According to r2SCAN meta-GGA, the (130) facet of Sr-La-Ga compound SrLaGa3 (space group Cmcm, No. 63) (terminated by Ga over Ga and La) has an outward displacement of the outermost Ga atoms relative to the slab centre of -0.24 Å.
According to r2SCAN meta-GGA, the (101) facet of La2Sc2Sn2O (lanthanum scandium tin oxide) (space group I4/mmm, No. 139) (terminated by a half-occupied layer of ScO over La) has an outward displacement of the outermost Sc atoms relative to the slab centre of -0.16 Å and an outward displacement of the outermost O atoms relative to the slab centre of -0.26 Å.
According to r2SCAN meta-GGA, the (11-1) facet of Ca-Pd-In compound Ca2Pd2In (space group C2/c, No. 15) (terminated by In over Ca) has an outward displacement of the outermost In atoms relative to the slab centre of -0.05 Å.
At the r2SCAN meta-GGA level, the (0001) facet of Zr5S8 (zirconium sulfide) (space group R-3m, No. 166) (terminated by a half-occupied layer of Zr over 3 S) shows an outward displacement of the outermost Zr atoms relative to the slab centre of -0.51 Å.
According to r2SCAN meta-GGA, the (001) facet of BaVO2(AsO4) (space group P21/c, No. 14) (terminated by O over BaV) has an outward displacement of the outermost O atoms relative to the slab centre of 0.41 Å.
According to r2SCAN meta-GGA, the (001) facet of BaNi2Ge (barium nickel germanide) (space group Pmmn, No. 59) (terminated by Ba over Ni2Ge) has an outward displacement of the outermost Ba atoms relative to the slab centre of -0.13 Å.
According to r2SCAN meta-GGA, the (010) facet of monoclinic potassium tetrafluoroargentate(II) (terminated by F over K) has an outward displacement of the outermost F atoms relative to the slab centre of -0.04 Å.
At the r2SCAN meta-GGA level, the (210) facet of divanadium phosphide (V2P) (space group Pnma, No. 62) (terminated by P over V) shows an outward displacement of the outermost P atoms relative to the slab centre of 0.03 Å.
At the r2SCAN meta-GGA level, the (110) facet of rocksalt yttrium nitride (terminated by YN over YN) shows an outward displacement of the outermost Y atoms relative to the slab centre of -0.10 Å and an outward displacement of the outermost N atoms relative to the slab centre of -0.18 Å.
According to r2SCAN meta-GGA, the (010) facet of manganese mononitride (MnN) (space group Pmmn, No. 59) (terminated by N over Mn) has an outward displacement of the outermost N atoms relative to the slab centre of 0.06 Å.
At the r²SCAN+rVV10 level, the (100) facet of Ba2ZnAsN (space group P21/m, No. 11) (terminated by BaN over Ba) shows an outward displacement of the outermost Ba atoms relative to the slab centre of -0.03 Å and an outward displacement of the outermost N atoms relative to the slab centre of -0.08 Å.
At the r2SCAN meta-GGA level, the (010) facet of Ba3CaSi2 (barium calcium silicide) (space group Ibam, No. 72) (terminated by Ba over Si) shows an outward displacement of the outermost Ba atoms relative to the slab centre of -0.07 Å.
At the r2SCAN meta-GGA level, the (11-20) surface of Nd(ClO4)3 (space group P63/m) (ending in O over 2 O, half a plane of Cl2O2, 2 O, Cl, 2 O and Cl) shows an outward displacement of the outermost O atoms relative to the slab centre of -0.06 Å.
At the r2SCAN meta-GGA level, the (001) facet of YFe2B2 (yttrium iron boride) (space group I4/mmm, No. 139) (terminated by a half-occupied layer of Y over B) shows an outward displacement of the outermost Y atoms relative to the slab centre of -0.21 Å.
According to r²SCAN+rVV10, the (010) facet of SrCaZnSbAs (space group Cmc21, No. 36) (terminated by Sr over As) has an outward displacement of the outermost Sr atoms relative to the slab centre of -1.14 Å.
According to r²SCAN+rVV10, the (100) facet of CH3CoNa3O7P2 (space group P21/m, No. 11) (terminated by O (out of PO) over 2 H, C, P (out of PO) and Na) has an outward displacement of the outermost O atoms relative to the slab centre of 0.07 Å.
At the r²SCAN+U level, the (001) facet of Ba3Ti4O9 (barium titanium oxide) (space group C2, No. 5) (terminated by Ti over 3 O) shows an outward displacement of the outermost Ti atoms relative to the slab centre of -0.57 Å.
At the r2SCAN meta-GGA level, the (001) surface of SrMgP3O2N5 (space group P21/c) (ending in P over 2 N) shows an outward displacement of the outermost P atoms relative to the slab centre of -0.30 Å.
According to r2SCAN meta-GGA, the (110) surface of Sc5SiTe4 (space group I4/m) (ending in Te over Sc and Te) has an outward displacement of the outermost Te atoms relative to the slab centre of 0.14 Å.
At the r²SCAN+rVV10 level, the (110) facet of Ag3NbSe2S2 (space group Cmm2, No. 35) (terminated by a half-occupied layer of Ag over Se) shows an outward displacement of the outermost Ag atoms relative to the slab centre of -0.20 Å.
At the r2SCAN meta-GGA level, the (010) facet of nickel monosilicide (NiSi) (space group Pmmn, No. 59) (terminated by a half-occupied layer of NiSi over NiSi) shows an outward displacement of the outermost Ni atoms relative to the slab centre of -0.43 Å and an outward displacement of the outermost Si atoms relative to the slab centre of -0.30 Å.
At the r2SCAN meta-GGA level, the (010) facet of Ba-Ca-Ag compound BaCaAg (space group P21/c, No. 14) (terminated by Ca over Ba) shows an outward displacement of the outermost Ca atoms relative to the slab centre of -0.14 Å.
At the r2SCAN meta-GGA level, the (101) facet of La3V2N6 (lanthanum vanadium nitride) (space group I4/mmm, No. 139) (terminated by VN over N) shows an outward displacement of the outermost V atoms relative to the slab centre of -0.17 Å and an outward displacement of the outermost N atoms relative to the slab centre of 0.08 Å.
According to r2SCAN meta-GGA, the (110) facet of kravtsovite (PdAg2S) (terminated by Ag over S, Ag and 2 Pd) has an outward displacement of the outermost Ag atoms relative to the slab centre of -0.36 Å.